cubic MnFeIn₄O₈ in F4̄3m, cubic, ε_biax = +2% in the (001) plane by PBEsol (remark: not the ground state) → ρ_calc 6.289 g/cm3, mean NN distance 2.088 angstrom, d_min(Fe–first shell) 2.036 angstrom, longest Fe–X distance (X = first-shell neighbor) 2.036 angstrom, strain along the (001) plane normal -2.473 %
H2TaNbSe6 in R3 by PBE+D3(BJ) → ρ_calc 6.725 g/cm3, mean NN distance 2.078 angstrom, lattice parameter along the a axis 6.040 angstrom, lattice parameter c 17.58 angstrom, d_avg (Se site to first-shell neighbours) 1.957 angstrom